At the DFT (r2SCAN) level, a (001)-oriented K4P2S6·4H2O surface in P21/c (O (out of SO) termination above S (out of SO) and 2 H) shows an outer atoms move out from slab middle (O) of 0.09 Å.